P replacing N in Li2CN2 (I4/mmm) (1 in 18) was studied in HSE06@PBE, where its computed maximum gap around the Fermi energy equals 4.031 eV and its computed E_gap (HOMO-LUMO) equals 4.031 eV.

Within PBEsol, a neutral Y vacancy (site 2 of 2) in YScInN3 (Cmmm) (24-atom cell) (remark: doubtful) is found to have a computed maximum gap around the Fermi energy of 0.544 eV.